DFT results

We ran r2SCAN ΔSCF on r2SCAN+rVV10 geometries on a surface Zn atom (bonded to 3 O, and to N of the adsorbate; 1.2 Å below the adsorbate-free surface's top heavy atom) beside the adsorbed product of the step O-Ga(NMe2)2* + H2O → O-Ga(NMe2)(OH)* + HNMe2 (earlier: Ga(NMe2)3 monomer binds at O-H and loses NMe2 as HNMe2) on hydroxylated wz-ZnO(0001) (5.6 μ-OH nm⁻²) (adsorbed at an areal density of 0.92/nm²) (remark: its lab check passed, but had no case like this; the slab has an unscreened polarization field; the slab's own field lowers the top's lines by roughly 0.2 eV against the substrate's; its calibration, in a metal, may not carry over; the product may have lower forms) and found that its Zn 2p3/2 core-level binding energy (CLBE, from the surface's pre-adsorption vacuum level, aligned to one measured peak) is 1024.30 eV.